Computed values

According to hybrid DFT (HSE06), ZrSeTe in P3m1 (under biaxial strain of +1.2% in the (0001) plane) has a computed band gap of 0.00 eV.

According to optB88-vdW, ScIr2Ga4 in R-3m (remark: doubtful: it includes the strain energy of another functional's geometry) has a formation energy of -0.57 eV per atom.

According to DFT (r2SCAN), Au4CuBi4 in I-42m has a lattice constant a of 6.026 Å, a lattice constant c of 11.96 Å, a density of 12.90 g/cm³, a mean distance to the nearest neighbour of 2.674 Å, a shortest distance from Cu to its first shell of neighbours of 2.583 Å and a longest distance from Cu to its first shell of neighbours of 2.787 Å.

At the DFT (PBEsol) level, Am2O2BrCl in P4mm (under biaxial strain of +2% in the (100) plane) shows a lattice constant c of 7.224 Å, a density of 9.371 g/cm³, a mean distance to the nearest neighbour of 2.561 Å, a shortest distance from Br to its first shell of neighbours of 3.192 Å, a longest distance from Br to its first shell of neighbours of 3.450 Å and a strain normal to the (100) plane of -1.391 %.